* Ru₂MnTa₃ (110) (space group P4/mmm), 4.3 Å film: r2SCAN+rVV10 work function Φ 4.60 eV
* AgFrF₅ (space group C2/m), neutral point defect V_F (site 2 of 3), 28-atom cell, from the pure elements: r2SCAN+SOC (remark: doubtful: it includes the strain energy of another functional's geometry) ΔE_f 1.51 eV
* TiHfSb (space group P4/nmm), point defect Bi_Sb, 1 in 8: DFT (PBEsol) DOS within ~0.4 eV of E_F 0.651 states/eV per atom
* SrTeO₃ (space group P2₁/c), point defect Bi_Te, 1 in 8: r2SCAN+rVV10 theoretical width of the largest electronic gap close to E_F 3.201 eV, theoretical highest occupied to lowest unoccupied eigenvalue gap 0.767 eV
* Ca2Au3InAl4 (space group P-4m2), Cd substituting for In, 1 in 4: HSE06 hybrid DFT substitution energy E_sub 0.21 eV
* Ag₂Au₅Mg (space group C2/m), neutral point defect V_Mg, 32-atom cell, from the pure elements: r2SCAN meta-GGA (remark: doubtful) ΔE_f 1.88 eV
* PdTa (110) (space group P4/mmm), 11.8 Å film: DFT (PBEsol) DOS within ~0.2 eV of E_F 0.891 states/eV per atom
* PtCuGa4 (space group P4/mmm), (101) surface, 13.5 Å film: DFT (PBEsol) surface energy per unit area 1.05 J/m^2
* SnFrAs (101̄0) (space group P6₃mc), 7.3 Å film: BEEF-vdW theoretical E_g^dir 0.334 eV
* Zn₂SiO₄-II, point defect Pb_Zn, 1 in 8: DFT (PBEsol) substitution energy E_sub 1.58 eV
* beta-Y₂NCl₃ (space group C2/m): r2SCAN meta-GGA hole eff. mass (directional harmonic avg.) 2.562 m_e
* AgIn₇ (space group P6̄m2): DFT (PBEsol) cell volume per atom 24.4 Å^3/atom
* ordered Ba₂.₅Sr₁.₅CaZn (space group Imm2): r2SCAN meta-GGA polycrystalline shear wave velocity 1.546 km s⁻¹, θ_D^el 140.3 K
* Lu2TiO5 (space group C2/c), neutral Ti vacancy, 32-atom cell, from the pure elements: MACE-MPA-0 (machine-learned potential) (remark: doubtful: the cell's symmetry or starting geometry may have kept it from a lower structure) ΔE_f 12.86 eV
* Ru₃WSi₂ (space group P4/mmm): HSE06 hybrid DFT DOS within ~0.4 eV of E_F 0.278 states/eV per atom, isotropic shear modulus μ (Hill approximation) 139.7 GPa, Young's modulus (Voigt–Reuss–Hill average) 364.9 GPa, elastic modulus C11 607.9 GPa, elastic modulus C12 135.7 GPa, elastic modulus C13 204.5 GPa
* MgSc2Pd3 (space group P4/mmm), neutral Sc vacancy, 24-atom cell, from the pure elements: DFT (PBEsol) (remark: doubtful) ΔE_f 2.85 eV
* ZnCu₃Mg₂ (space group P6₃/mmc), neutral point defect Zn_Mg, 36-atom cell, from the pure elements: DFT (PBEsol) ΔE_f 0.42 eV
* Co₆Zr₂B (space group Fm3̄m), point defect Ni_Co, 1 in 24: PET-OMat-S (machine-learned potential) substitution energy E_sub -0.24 eV
* Y6RhZn (space group C2/m), neutral Zn vacancy, 32-atom cell, from the pure elements: PET-OMat-S (machine-learned potential) ΔE_f 0.73 eV
* AlCu₃ (space group I4/mmm), point defect Pd_Cu (site 2 of 2), 6.67% Pd: r2SCAN meta-GGA length of lattice vector a 3.685 angstrom, unit cell dimension c 7.218 angstrom, average bond length at the dopant site (12 nearest neighbors) 2.616 angstrom, per-atom volume change ΔV/V_0 1.685 %
* ordered Ta₀.₁₂₅Nb₀.₈₇₅As₀.₂₅P₀.₇₅ (space group Cm), neutral point defect V_As (next to 6 Nb), 32-atom cell: r2SCAN meta-GGA average outward displacement of the defect's nearest neighbors -0.010 angstrom, largest displacement magnitude among host-lattice atoms 0.056 angstrom
* GaZnCuIr (100) (space group I4̄m2), 7.6 Å film: r2SCAN meta-GGA work function Φ 4.49 eV
* L12 Pt₃Cr (111), 8.9 Å film: r2SCAN meta-GGA spin polarisation in the vicinity of the Fermi level 38.60 %, max. atomic spin moment m_s 3.627 μB
* Sc₂GeN (space group P6₃/mmc): r2SCAN+rVV10 cell volume per atom 15.2 Å^3/atom